Simulation summary

crystal & system & theory & remark & C 1s BE (vs. E$_{vac}$ of the adsorbate-free surface, one-point calibration to experiment) [eV] \\
\hline
α-cristobalite SiO2(101) with 4.9 single silanols per nm² & C atom (bonded to 3 C and Sr; one of 10 alike) of intact adsorbed Sr(C5Me5)2, coverage 0.61 per nm² & PBEsol ΔSCF on r²SCAN+rVV10 geometries & its lab check passed, but had no case like this; at best metastable, as a reacted form is lower & 288.26 \\
hydroxylated monoclinic HfO2(-111), with 2.3 terminal OH and 2.3 bridging OH per nm² & C atom (bonded to 4 C) of intact adsorbed dicobalt hexacarbonyl tert-butylacetylene, coverage 0.76 per nm² & HSE06 ΔSCF on r²SCAN+rVV10 geometries & its lab check passed, but had no case like this; less sure, as electrons probably drifted into a level that the hole pulls down & 291.11 \\